{"formula": "gas-phase reaction BH2OH → BH2O + H", "xc": "ωB97M(2)//PBE0-D3(BJ)", "remark": "not checked against measurements", "reaction enthalpy at 298 K [kJ mol⁻¹]": 420.1}